Calculated properties

Co substituting for Si at the coincidence interface of Si-terminated CoSi2(111) with N-terminated WC-type TaN(0001), substituting for Si 2.9 Å from the interface plane, one antisite atom per 0.86 nm², matched at 7:12 surface cells, rotated by 10.9°, TaN strained by -2.2% and -2.2% by r2SCAN (remark: not checked against measurements; an idealized interface, with no sites tried inside the TaN; a lower structure may exist; the clean interface may be only metastable; the antisite atom relaxes over 1 Å off that site) => segregation energy from substitutional solution in the CoSi2 bulk (negative when the solute is bound) -0.08 eV
C substituting for Si at the Σ5 (310)[001] symmetric tilt grain boundary in fluorite CoSi2, substituting for Si 2.5 Å from the boundary plane, one solute atom per 0.89 nm² by r2SCAN (remark: not checked against measurements) => segregation energy from substitutional solution in the CoSi2 bulk (negative when the solute is bound) -0.69 eV